ScSeI (Pmmn); rev-vdW-DF2; density 4.55 g cm⁻³; energy above the lowest-energy combination of other phases -1 meV per atom
Chevrel-phase Mo6Se8Sn; r²SCAN; density 6.89 g cm⁻³; energy above the lowest-energy combination of other phases 28 meV per atom; cohesive energy per atom 4.39 eV per atom; density of states at the Fermi level 0.45 per eV per atom
AsPb2Pd2 (Cmc21); r²SCAN+rVV10; density 10.79 g cm⁻³; cohesive energy per atom 3.92 eV per atom; density of states at the Fermi level 0.31 per eV per atom
C2NbTb (R-3m); r²SCAN; density 8.57 g cm⁻³; energy above the lowest-energy combination of other phases 26 meV per atom; density of states at the Fermi level 0.16 per eV per atom
BiCuTe2 (P3m1); r²SCAN+rVV10; density 7.53 g cm⁻³; energy above the lowest-energy combination of other phases 43 meV per atom; cohesive energy per atom 3.07 eV per atom
AlFe5Si4 (Immm); r²SCAN; density 6.74 g cm⁻³; energy above the lowest-energy combination of other phases 0 meV per atom; cohesive energy per atom 4.86 eV per atom; density of states at the Fermi level 0.18 per eV per atom
Y2NiRh (Fm-3m); r²SCAN; density 7.19 g cm⁻³; energy above the lowest-energy combination of other phases 36 meV per atom; cohesive energy per atom 5.17 eV per atom; density of states at the Fermi level 0.53 per eV per atom
AcAlO3 (Pm-3m); r²SCAN; density 8.70 g cm⁻³; energy above the lowest-energy combination of other phases -112 meV per atom; cohesive energy per atom 6.72 eV per atom